amorphous indium gallium zinc oxide with an atomic ratio of In:Ga:Zn = 1:1:2, O atom (bonded to 2 In, 1 Ga and 1 Zn; 3.23 Å from the defect) at interstitial H (charge +1; as a hydroxyl; nearest metals Ga at 2.4 Å, Zn at 2.6 Å, Zn at 2.8 Å, Ga at 2.8 Å and In at 3.0 Å) by LAK on r2SCAN geometries (remark: such values missed their lab check; a learned potential made the glass) → ¹⁷O QCC (C_Q) 1.96 MHz
perovskite-phase BaTiO3 with Sn occupying 7 of the Ti sites in 8 formula units, one quasi-random cell, stress-free, space group Pm-3m by r2SCAN+rVV10 (remark: not checked against measurements) → normalized projection of the VBM onto O atoms 0.99, Sn contribution to the conduction band minimum 0.59, O contribution to the conduction band minimum 0.37
breakup of surface-bound SiClN(CH3)2 into surface-bound SiN(CH3)2 and Cl fragments on (021)-oriented, Si-terminated C49 TiSi2 (crystal axes chosen so that a < c < b) by harmonic transition-state theory on RPBE//rev-vdW-DF2 → log10(kf/s⁻¹) at 200 °C 7.9, log10(kf/s⁻¹) at 300 °C 9.0, log10(kf/s⁻¹) at 400 °C 9.7, log₁₀(k_−1/s⁻¹), reverse step, per site with θ = 1 for each reacting adsorbate, T = 300 °C 2.5
the gas-phase dissociative electron attachment e⁻ + TiCl3(OAc) → TiCl3⁻ + OAc by ωB97M-V//ωB97X-D3(BJ) (remark: not checked against measurements) → thermochemical threshold Eth(0 K) 1.72 eV